crystal, space group, functional, calculated band gap [eV]
C₁₃H₁₉N₃S₂, P1̄, HSE06, 2.65
Cs₂AsTe₃, P2₁/c, HSE06, 1.42
NaPuI₄, C2/m, HSE06, 2.79
Np(IO3)4, P42/n, r²SCAN+rVV10, 1.60